Calculated properties

At the r²SCAN level, Ti<sub>2</sub>MoAl [Fm-3m] shows an Allen-Dynes logarithmic average frequency ω<sub>ln</sub> calculated with the r2SCAN functional of 20.8 meV, a clean-limit London penetration depth (r2SCAN) of 66 nm, a ξ<sub>0</sub> (clean limit, r2SCAN) of 641 nm and a λ<sub>ep</sub>⟨(ħω)²⟩ with the r²SCAN functional of 255 meV².
According to r²SCAN, SmCd<sub>3</sub> [Pm-3m] has an Allen-Dynes logarithmic average frequency ω<sub>ln</sub> calculated with the r2SCAN functional of 6.3 meV, a clean-limit London penetration depth (r2SCAN) of 49 nm, a ξ<sub>0</sub> (clean limit, r2SCAN) of 96 nm, a r2SCAN superconducting gap anisotropy on the Fermi surface of 21 % and a λ<sub>ep</sub>⟨(ħω)²⟩ with the r²SCAN functional of 61 meV².
According to r²SCAN, D022 VNi<sub>3</sub> has an Allen-Dynes logarithmic average frequency ω<sub>ln</sub> calculated with the r2SCAN functional of 24.9 meV and a λ<sub>ep</sub>⟨(ħω)²⟩ with the r²SCAN functional of 138 meV².
At the r²SCAN level, Nb<sub>2</sub>PtC [P6<sub>3</sub>/mmc] shows an Allen-Dynes logarithmic average frequency ω<sub>ln</sub> calculated with the r2SCAN functional of 8.9 meV, a clean-limit London penetration depth (r2SCAN) of 68 nm, a ξ<sub>0</sub> (clean limit, r2SCAN) of 30 nm, a r2SCAN superconducting gap anisotropy on the Fermi surface of 57 % and a λ<sub>ep</sub>⟨(ħω)²⟩ with the r²SCAN functional of 422 meV².